DFT results

Calculations on a silicon divacancy in 4H-carborundum (No. 186) (on the quasi-cubic site of Si and the quasi-cubic site of Si, net spin 2 μB at charge 0 and 3 μB at charge -1) with r2SCAN (remark: the same atoms are lower as another defect; the spin is unsure; may be a broken-symmetry spin state; this method missed its lab check) yield an acceptor ionization energy (−/0) of 1.30 eV and a (−/0) defect level below the bottom of the conduction band of 1.31 eV. With HSE06, we obtain for a Pd dopant on a Si site in α-quartz silicon(IV) oxide (remark: less sure for a partly filled d or f shell; a charge may not be stable; the host's gap may be too narrow) a (4−/3−) defect level above the top of the valence band of 7.56 eV and a (4−/3−) defect level below the bottom of the conduction band of 0.26 eV. Calculations on Re_W–V_Se complex in free-standing monolayer 2H-WSe2 with HSE06 (remark: such values missed their lab check) yield a (0/+) defect level above the top of the valence band of 0.42 eV, a donor ionization energy (0/+) of 1.65 eV, a vacuum-referenced (+1/0) charge transition level of -5.05 eV, an acceptor ionization energy (−/0) of 1.56 eV, a (−/0) defect level below the bottom of the conduction band of 0.52 eV and a vacuum-referenced (0/-1) charge transition level of -3.92 eV. Calculations on Cl_S point defect in suspended monolayer 2H-MoS2 with r²SCAN+rVV10 (remark: such values missed their lab check) yield a (0/+) defect level above the top of the valence band of 1.15 eV, a donor ionization energy (0/+) of 0.61 eV, a vacuum-referenced (+1/0) charge transition level of -5.01 eV, an acceptor ionization energy (−/0) of 2.01 eV, a (−/0) defect level below the bottom of the conduction band of -0.24 eV and a vacuum-referenced (0/-1) charge transition level of -4.15 eV. Calculations on O interstitial in 5:1:6 (In:Ga:Zn) amorphous In-Ga-Zn oxide (at a site where it rests at charge 0 as a peroxide ion, with O bonded to Zn at 2.04 Å, In at 2.22 Å, and O bonded to In at 2.36 Å, In at 2.44 Å, In at 2.47 Å) with r2SCAN (remark: a learned potential made the glass; not checked against measurements, and a related check on crystals missed; one site in one model; includes a lasting rearrangement of the glass) yield a (2−/0) defect level above the top of the valence band of 0.55 eV. With r²SCAN+rVV10, we obtain for interstitial Te inside the layer in free-standing monolayer 2H-MoTe2 (remark: the same atoms are lower as another defect; such values missed their lab check) a (0/+) defect level above the top of the valence band of 0.31 eV, a donor ionization energy (0/+) of 0.86 eV, a vacuum-referenced (+1/0) charge transition level of -4.76 eV, an acceptor ionization energy (−/0) of 1.12 eV, a (−/0) defect level below the bottom of the conduction band of 0.05 eV and a vacuum-referenced (0/-1) charge transition level of -3.95 eV. In experiments on ZnO (P63mc), the defect level below the conduction band is 53 meV (for Al, donor, two-electron satellite photoluminescence) and the defect level below the conduction band is 53 meV (for Al, donor, dilute limit). With DD-RSH-CAM + a hydrogenic model with r²SCAN's band mass, we obtain for an Al dopant on a Zn site in ZnO (zinc monoxide) (remark: the host's gap may be too wide; this method missed its lab check) a (0/+) defect level above the top of the valence band of 3.91 eV and a donor ionization energy (0/+) of 0.03 eV. With r2SCAN, we obtain for interstitial Mo in monoclinic hafnium(IV) oxide (No. 14) (in its lowest form at each charge) (remark: not checked against measurements) a (+/2+) defect level above the top of the valence band of 2.81 eV, a pressure dependence of the (+2/+1) level above E_V, d(E_T − E_V)/dP of 56 meV/GPa and a pressure coefficient of E_C − ε(+2/+1) of -51 meV/GPa. Calculations on CH3 on N's site in free-standing monolayer h-BN with dielectric-dependent range-separated hybrid r²SCAN (remark: the same atoms are lower as another defect; one charge is never the lowest in HSE06 (negative U); such values missed their lab check) yield a (0/+) defect level above the top of the valence band of 0.29 eV, a vacuum-referenced (+1/0) charge transition level of -7.56 eV, an acceptor ionization energy (−/0) of 7.73 eV and a vacuum-referenced (0/-1) charge transition level of -0.11 eV. With DD-RSH-CAM + a hydrogenic model with r²SCAN's band mass, we obtain for interstitial Cu in zinc-blende BP (F-43m) (remark: a lower state may be missing; less sure for a partly filled d or f shell; this method missed its lab check) a (0/+) defect level above the top of the valence band of 1.90 eV and a donor ionization energy (0/+) of 0.06 eV. With HSE06, we obtain for a Mo dopant on a Zr site in polar orthorhombic zirconium(IV) oxide (remark: less sure for a partly filled d or f shell; a charge may not be stable; the carriers may be the host's own; the host's gap may be too narrow) a (4−/3−) defect level above the top of the valence band of 5.29 eV and a (4−/3−) defect level below the bottom of the conduction band of 0.24 eV. Calculations on C adatom on free-standing monolayer 2H-WS2 with r²SCAN+rVV10+SOC (remark: the same atoms are lower as another defect; such values missed their lab check) yield an acceptor ionization energy (−/0) of 1.92 eV, a (−/0) defect level below the bottom of the conduction band of -0.21 eV and a vacuum-referenced (0/-1) charge transition level of -3.80 eV. With HSE06, we obtain for interstitial As in γ-indium(II) selenide (No. 160) (remark: a lower state may be missing; this method missed its lab check) a (0/+) defect level above the top of the valence band of 0.44 eV, a donor ionization energy (0/+) of 0.71 eV, an acceptor ionization energy (−/0) of 0.85 eV and a (−/0) defect level below the bottom of the conduction band of 0.31 eV. With r2SCAN, we obtain for nitrogen substituting for oxygen in amorphous InGaZnO4 (at an O site originally bonded to Ga at 1.93 Å, Zn at 1.95 Å, Ga at 1.97 Å) (remark: a learned potential made the glass; not checked against measurements, and a related check on crystals missed; one site in one model; includes a lasting rearrangement of the glass) a (−/+) defect level above the top of the valence band of 1.10 eV. Calculations on an adatom of H on free-standing monolayer SnO with dielectric-dependent range-separated hybrid r²SCAN (remark: one charge is never the lowest in HSE06 (negative U); such values missed their lab check) yield a (0/+) defect level above the top of the valence band of 3.23 eV, a donor ionization energy (0/+) of 2.39 eV, a vacuum-referenced (+1/0) charge transition level of -3.82 eV, an acceptor ionization energy (−/0) of 2.57 eV, a (−/0) defect level below the bottom of the conduction band of 3.05 eV and a vacuum-referenced (0/-1) charge transition level of -4.48 eV. With HSE06, we obtain for N on O's site in amorphous In-Ga oxide (In:Ga = 1:2) (mean over 3 sites with 1 In + 2 Ga around the replaced O) (remark: a learned potential made the glass; not checked against measurements, and a related check on crystals missed) a (−/+) defect level above the top of the valence band of 1.94 eV. Measurements on CdS (P63mc) find a defect level above the valence band of 600 meV (for P, acceptor, deeper of two listed levels). With HSE06, we obtain for P on S's site in wurtzite CdS (P63mc) (remark: a charge may not be stable; not checked against measurements) a (0/+) defect level above the top of the valence band of 0.62 eV, a donor ionization energy (0/+) of 1.61 eV, an acceptor ionization energy (−/0) of 0.81 eV and a (−/0) defect level below the bottom of the conduction band of 1.42 eV. Calculations on monolayer 2H-MoSe2:V (free-standing), V on the Mo site with an adjacent vacancy of Se with HSE06 (remark: such values missed their lab check) yield a (2−/−) defect level above the top of the valence band of 2.03 eV, a (2−/−) defect level below the bottom of the conduction band of -0.05 eV and a vacuum-referenced (-1/-2) charge transition level of -3.70 eV. Calculations on interstitial Cu in GaSb (gallium(III) antimonide) with r²SCAN+rVV10 with HSE06 band edges (remark: an unsure finite-size correction; a lower state may be missing; the guest may have taken a host atom's site; spin-orbit coupling matters here, and is left out; less sure for a partly filled d or f shell) yield a (−/+) defect level above the top of the valence band of 0.62 eV and a (−/+) defect level below the bottom of the conduction band of 0.25 eV. Calculations on C at a substitutional site complexed with interstitial F in Ge (germanium) (in its lowest form at each charge) with HSE06 yield a (−/+) defect level above the top of the valence band of 0.27 eV, a pressure dependence of the (+1/-1) level above E_V, d(E_T − E_V)/dP of -31 meV/GPa and a pressure coefficient of E_C − ε(+1/-1) of 83 meV/GPa. Measurements on Si (Fd-3m) find a defect level above the valence band of 0.18 eV (single crystal, for Nb, double donor, interstitial, DLTS). Calculations on interstitial Nb in Si (elemental silicon) (in its lowest form at each charge) with HSE06 (remark: the spin is unsure) yield a (+/2+) defect level above the top of the valence band of 0.22 eV, a pressure dependence of the (+2/+1) level above E_V, d(E_T − E_V)/dP of -16 meV/GPa and a pressure coefficient of E_C − ε(+2/+1) of -2 meV/GPa. With G0W0@r²SCAN + r²SCAN+rVV10 relaxation energies, we obtain for interstitial F in monoclinic As2Se3 (P21/c) (remark: a lower state may be missing; not converged with the cell's size; not checked against measurements) a (−/+) defect level above the top of the valence band of 0.71 eV. With HSE06, we obtain for a Si dopant on an O site in Y3Al5O12 garnet (remark: the host's gap may be too narrow) a (2+/4+) defect level above the top of the valence band of 3.80 eV, a (2+/4+) defect level below the bottom of the conduction band of 2.49 eV, a (0/2+) defect level above the top of the valence band of 4.50 eV, a (0/2+) defect level below the bottom of the conduction band of 1.79 eV, a (2−/0) defect level above the top of the valence band of 5.25 eV and a (2−/0) defect level below the bottom of the conduction band of 1.05 eV. With rev-vdW-DF2, we obtain for a vacancy of Sb in free-standing monolayer antimonene (buckled honeycomb) (remark: depends on the cell's size; such values missed their lab check) a (0/+) defect level above the top of the valence band of 0.02 eV, a donor ionization energy (0/+) of 1.20 eV and a vacuum-referenced (+1/0) charge transition level of -4.94 eV. Calculations on a Ta dopant on a Ge site in alpha-germanium(II) telluride (No. 160) with HSE06 (remark: spin-orbit coupling matters here, and is left out; less sure for a partly filled d or f shell; this method missed its lab check) yield a (0/+) defect level above the top of the valence band of 0.29 eV and a donor ionization energy (0/+) of 0.44 eV. Calculations on a Si dopant on a Hf site in ordered Hf0.5Zr0.5O2 (No. 2) (an ordered alloy) with HSE06 (remark: a charge may not be stable; the host's gap may be too narrow) yield an acceptor ionization energy (−/0) of 4.76 eV, a (−/0) defect level below the bottom of the conduction band of 0.68 eV, a (2−/−) defect level above the top of the valence band of 4.92 eV and a (2−/−) defect level below the bottom of the conduction band of 0.53 eV. With r²SCAN+rVV10+SOC, we obtain for N substituting for Zr in an isolated β-ZrNCl monolayer (remark: such values missed their lab check) a (−/+) defect level above the top of the valence band of 1.08 eV, a (−/+) defect level below the bottom of the conduction band of 1.12 eV and a vacuum-referenced (+1/-1) charge transition level of -5.87 eV. With HISS, we obtain for an Ag dopant on a Ga site in monoclinic gallium sesquioxide (on the Ga site with 6 O neighbours at a mean 2.00 Å, net spin 2 μB at charge 0 and 1 μB at charge -1) (remark: this method missed its lab check) an acceptor ionization energy (−/0) of 2.66 eV and a (−/0) defect level below the bottom of the conduction band of 2.73 eV. Calculations on an added Ni atom in a-CaMgSi2O6 (mean over cells' lowest sites) with r²SCAN+rVV10 on r²SCAN geometries (remark: not checked against measurements; a learned potential made the glass; charge or spin leaves the guest in some cells; inside a band) yield a (2+/3+) defect level above the top of the valence band of -0.53 eV. Calculations on an interstitial Ga in organosilicate glass (SiCOH), CH3/Si = 1/3 (mean over cells' lowest sites) with r²SCAN+rVV10 on r²SCAN geometries (remark: not checked against measurements; the glass is a bond-switching model; inside a band) yield a (+/2+) defect level above the top of the valence band of -0.10 eV. With HSE06, we obtain for a Mo dopant on an Al site in AlN (aluminium nitride) (remark: less sure for a partly filled d or f shell; the host's gap may be too narrow) an acceptor ionization energy (−/0) of 4.30 eV, a (−/0) defect level below the bottom of the conduction band of 1.30 eV, a (2−/−) defect level above the top of the valence band of 5.06 eV and a (2−/−) defect level below the bottom of the conduction band of 0.53 eV. With DD-RSH-CAM + a hydrogenic model with r²SCAN's band mass, we obtain for interstitial B in 1T-hafnium(IV) sulfide (remark: a lower state may be missing; the guest may have taken a host atom's site; not converged with the cell's size; this method missed its lab check) a (2+/3+) defect level above the top of the valence band of 1.84 eV and a (2+/3+) defect level below the bottom of the conduction band of 0.21 eV.